r²SCAN with HSE06 band edges predicts that the Sn_In defect in corundum-type indium(III) oxide (R-3c) (in the growth limit that most favours this defect) (remark: further charges may be stable; Its formation energy is below zero at every Fermi level, so either the crystal takes up this defect in bulk, or a competing phase that would limit it isn't listed) has a formation energy (charge +1, Fermi level at VBM) of -3.15 eV and a formation energy (charge 0, Fermi level at VBM) of -0.43 eV.
r²SCAN with HSE06 band edges predicts that the V_O defect in rhombohedral Ca2Hf7O16 (R-3) (Wyckoff 6c, x = 0, y = 0, z = 0.43, in the chemical potential limit that most favors the defect) (remark: further charges may be stable) has a formation energy (charge 0, Fermi level at VBM) of 0.53 eV.
r²SCAN with HSE06 band edges gives the O_i defect in triclinic Na4PbO4 (sodium orthoplumbate) (P-1) (in the growth limit that most favours this defect) a formation energy (charge +2, Fermi level at VBM) of 0.64 eV and a formation energy (charge +1, Fermi level at VBM) of 0.46 eV.
r²SCAN with HSE06 band edges gives the Hf_Li defect in ferroelectric lithium niobate (in the growth limit that most favours this defect) (remark: further charges may be stable) a formation energy (charge +3, Fermi level at VBM) of -11.00 eV.
r²SCAN with HSE06 band edges predicts that the W_Sb defect in cubic Ba4Sb6O19 (I23) (in the growth limit that most favours this defect) (remark: further charges may be stable) has a formation energy (charge +1, Fermi level at VBM) of -0.41 eV.
r²SCAN with HSE06 band edges gives Sb on Pb's site in PbTi2O6 (C2/m) (in equilibrium with the phases into which the crystal would decompose) a formation energy (charge +1, Fermi level at VBM) of -1.05 eV.
r²SCAN with HSE06 band edges gives interstitial N in wurtzite-derived Mg2SbN3 (Cmc21) (in equilibrium with the phases into which the crystal would decompose) (remark: further charges may be stable) a formation energy (charge +3, Fermi level at VBM) of 0.86 eV and a formation energy (charge +2, Fermi level at VBM) of 1.52 eV.
r²SCAN with HSE06 band edges gives the S_N defect in tetragonal Ba3ZnON2 (P4/mmm) (in the growth limit that most favours this defect) (remark: further charges may be stable) a formation energy (charge +1, Fermi level at VBM) of 0.61 eV and a formation energy (charge 0, Fermi level at VBM) of 1.90 eV.